* amorphous InGaZnO4, O atom (bonded to 2 In, 1 Ga and 1 Zn; 3.79 Å from the defect) at an O vacancy (charge +2; the missing O was bonded to 1 In, 1 Ga and 2 Zn; nearest metals Ga at 2.0 Å, Zn at 2.1 Å, Zn at 2.2 Å, In at 2.4 Å and Ga at 3.5 Å): r2SCAN (remark: such values missed their lab check; a learned potential made the glass) ¹⁷O quadrupole coupling C_Q (eQV_zz/h) -2.73 MHz, quadrupole asymmetry parameter η 0.47